Calculated properties

solid Ru(C15H19)2 (C15H19 has SMILES CC(C)c1c[c-](C(C)C)c2ccccc12), molecular crystal, space group P21/c, 4 formula units per primitive cell, hypothetical packing copied from the Fe analogue
functional: rev-vdW-DF2
⟨Ru–C⟩: 2.204 angstrom
closest intermolecular H···H contact: 1.97 angstrom
shortest C···H contact between neighbouring molecules: 2.68 angstrom
closest intermolecular C···C contact: 3.62 angstrom

sapphire (aluminum(III) oxide), hafnium atom occupying an aluminum lattice site complexed with a hafnium atom occupying an aluminum lattice site, charge 0, spin 1, about Ci symmetry, nucleus: Al with 6 O at 1.84 to 2.01 Å, 3.57 Å from the atom with the most spin, mean of 2 alike
functional: DD-PBE0 on HSE06 geometries
remark: the ground state is unsure; the isotropic part lacks core polarization
²⁷Al isotropic hyperfine coupling constant: 6.04 MHz
axial part b of the aluminum-27 hyperfine interaction (A∥ = A$_{iso}$ + 2b): 0.44 MHz

wurtzite gallium mononitride [P6$_{3}$mc], magnesium atom occupying a gallium lattice site complexed with a lithium atom occupying a gallium lattice site, in its lowest form at each charge
functional: DD-r2SCAN
remark: the pair may not be bound; not checked against measurements
ΔV$_{rel}$ (q = -3, E$_{F}$ = E$_{V}$): 6.0 Å^3
relaxation volume at charge -3, Fermi level at the bottom of the conduction band: -12.1 Å^3
dE_f/dε_∥ ((001) biaxial strain, tension positive, charge state -3, E$_{F}$ = E$_{VBM}$): -72 meV/%
minimum ∂E$_{form}$/∂ε over orientations, uniaxial tension along [100] with lateral relaxation, charge state -3, Fermi level at E$_{v}$: -26 meV/%
maximum strain derivative of the defect formation energy over orientations, uniaxial tension along [100], charge state -3, Fermi level at the VBM: -21 meV/%

V_Ga near the interface of Si$_{3}$N$_{4}$ on polar Al$_{0.25}$Ga$_{0.75}$N surfaces, 3.9 Å into the Al0.25Ga0.75N from interface 2, the N face, (000-1), of Al0.25Ga0.75N against Si3N4, at a site bonded to 4 N
functional: hybrid DFT (HSE06)
remark: one site in one model; a metastable level; the defect moves or rebonds away from this site; this method missed its lab check
(+2/+1) charge transition level above the VBM of amorphous Si$_{3}$N$_{4}$: 0.39 eV
E$_{C}$ − E$_{t}$ (+2/+1, a-Si$_{3}$N$_{4}$): 4.05 eV

interstitial H in amorphous In-W oxide (In:W = 5:1), 165-atom sample no. 2, Fermi level at the conduction band minimum, against ½H2
functional: HISS
remark: a learned potential made the glass; not checked against measurements; includes a lasting rearrangement of the glass
formation energy E$_{f}$ at the most favorable site for OH with two neighboring trapped electrons at charge -1: -0.62 eV

Pt(acac)2/O$_{2}$ thermal ALD of Pt on the Pt(111) substrate with an extra CH$_{3}$OH step ending each cycle, doses: 10 Pa for 2 s then 100 Pa for 10 s then 100 Pa for 10 s, with 5 s purges, acac: acetylacetonate
functional: a mean-field microkinetic model on optB88-vdW//rev-vdW-DF2 (worse than guessing on published processes)
remark: this model missed its lab check; depends on steps whose barriers are unknown; the model has no sink for the precursor's carbon, so any that stays limits growth; unlimited, CVD-like growth from an endless supply of gas, with solid C favoured
net growth per cycle (GPC) of Pt at 400 °C: 3.7 atoms/nm²

the reaction OH* → H* + O* on Si-terminated Mo3Si(110) precovered with 17.7 Si per nm², 1.35 nm² cell
functional: r2SCAN+rVV10//rev-vdW-DF2
remark: not checked against measurements; the surface itself rearranges; the layer rearranges into a lower form than its reference; the search may have missed a lower arrangement of the layer
energy of reaction with all species adsorbed separately: -0.86 eV

monoclinic hafnium(IV) oxide [P2$_{1}$/c], tungsten atom occupying a hafnium lattice site complexed with a barium atom occupying a hafnium lattice site, charge 0
functional: DFT (r2SCAN)
Q_O (Bader, single atom at r = 1.3 Å from the defect centre): -1.19 e
Q_O (Bader, single atom at r = 1.5 Å from the defect centre): -1.12 e
Q_O (Bader, single atom at r = 2.4 Å from the defect centre): -1.18 e
Q_O (Bader, single atom at r = 2.6 Å from the defect centre): -1.32 e
Q_O (Bader, single atom at r = 2.9 Å from the defect centre): -1.27 e
Q_O (Bader, single atom at r = 3.0 Å from the defect centre): -1.33 e

V_O near the a-La$_{2}$O$_{3}$/a-HfO$_{2}$ interface, 1.2 Å into the amorphous HfO2 from interface 2, at a site bonded to 3 Hf + 1 La
functional: hybrid DFT (HSE06)
remark: one site in one model
net spin polarization N↑ − N↓ in charge state +2: 0.00 μB
minimum Hf–Hf distance across the vacancy (q = +2): 3.25 angstrom

Si(111) surface terminated by one H per top-layer Si, after replacement of 5.2 per nm² of the H by Cl, one impact of a neutral 50 eV Ar atom, incident along the normal, aimed at a point 0.1 Å from the highest Si atom, on a line that passes 0.10 Å from H 1.5 Å above the top and 0.10 Å from Si at the top, slab at 0 K, at the moment of the greatest force on the projectile
functional: r2SCAN+rVV10 on r2SCAN geometries
remark: not checked against measurements; one trajectory, not a mean
potential energy change ΔE$_{pot}$ from the resting slab and far-off projectile: 12.50 eV

the reaction CH3OH* → CH3O* + H* on Al/Cu-terminated η2-CuAl(001) (axes b < c < a)
functional: harmonic transition-state theory on rev-vdW-DF2
remark: this method missed its lab check on barriers
log10 k$_{fwd}$ (s⁻¹) at 200 °C: 9.9
log10 k$_{fwd}$ (s⁻¹) at 300 °C: 10.3
log10 k$_{fwd}$ (s⁻¹) at 400 °C: 10.7
300 °C reverse rate constant per site at unit coverages, log10(k/s⁻¹): 2.6
log10 of the reactive sticking probability at 300 °C: 0.0

amorphous In-Ga-Zn oxide (In:Ga:Zn = 2:3:1), 24 In atoms, defect-free, quenched sample 3
functional: DFT (r2SCAN)
remark: such values missed their lab check, which had only other elements; a learned potential made the glass
mean absolute ¹¹⁵In quadrupolar coupling constant C_Q over all sites: 205 MHz
average magnitude of C_Q(¹¹⁵In) for the 3 In atoms bonded to 5 O: 298 MHz
average magnitude of C_Q(¹¹⁵In) for the 19 In atoms bonded to 6 O: 180 MHz